We ran DFT-r2SCAN on a Cu_{Ag}[0] center (12-fold site) in AgCu2 [C2/m, no. 12] (36-atom cell) and found that its density of states within about 0.4 eV of the Fermi level is 0.294 states/eV per atom. When Lu2Ir2O7 [Fd-3m] is calculated with r2SCAN+rVV10, the density of states within about 0.4 eV of the Fermi level is 0.436 states/eV per atom. We ran OFR2 on a V_{Ta}[0] center (site 2 of 2) in PtSnTa2Se8 [P3m1, no. 156] (36-atom cell) and found that its density of states within about 0.4 eV of the Fermi level is 0.336 states/eV per atom. We ran DFT-HSE06 on an Al_{Zn} center in Y2CuZnAs2O2 [P-4m2, no. 115] (1 in 4) and found that its density of states within about 0.4 eV of the Fermi level is 0.140 states/eV per atom. When Pb substituting for In (next to 9 In) in CoIn8 [P31m] (1 in 24) is calculated with DFT-r2SCAN, the density of states within about 0.4 eV of the Fermi level is 0.456 states/eV per atom. When La2Ni3Ga2 [P2_1/m, no. 11] is calculated with optPBE-vdW, the density of states within about 0.4 eV of the Fermi level is 0.682 states/eV per atom. We ran vdW-DF2 on Mg6CuGa2 [P-62m, no. 189] and found that its density of states within about 0.4 eV of the Fermi level is 0.376 states/eV per atom. When CrPt4 [C2/m, no. 12] is calculated with DFT-r2SCAN, the density of states within about 0.4 eV of the Fermi level is 1.117 states/eV per atom and the largest spin moment on one atom is 3.159 μB. We ran DFT-HSE06 on Nb7ReRh8 [I4/mmm, no. 139] (middle pair) and found that its density of states within about 0.4 eV of the Fermi level is 0.585 states/eV per atom. When As substituting for S (site 1 of 4) in Hf4S4Se3Te [P3m1] (1 in 12) is calculated with TPSS, the density of states within about 0.4 eV of the Fermi level is 0.208 states/eV per atom. We ran DFT (LDA) on In3Bi3Se7S [R3m, no. 160] and found that its density of states within about 0.4 eV of the Fermi level is 0.239 states/eV per atom. When Co substituting for Cu in Mn2Pd5Cu [I4/mmm] (1 in 4) is calculated with DFT-PBEsol, the density of states within about 0.4 eV of the Fermi level is 0.795 states/eV per atom, the spin polarisation near the Fermi level is 2.61 %, the net spin moment of the cell is 37.63 μB and the largest spin moment on one atom is 3.888 μB.